DFT results

Calculations on CdCu2GeSe4 (space group C2) with HSE06 (remark: doubtful: it includes the strain energy of another functional's geometry) yield a ΔE relative to the I-42m configuration of 16.02 meV per atom.
Calculations on Cu2CdHfSe4 (space group Ama2) with r2SCAN yield a ΔE relative to the I-42m configuration of 75.12 meV per atom.
With MS2, we obtain for Ca2CdSe4Zn (space group Pmm2) (remark: doubtful: it includes the strain energy of another functional's geometry) a ΔE relative to the I-42m configuration of 6.600 meV per atom.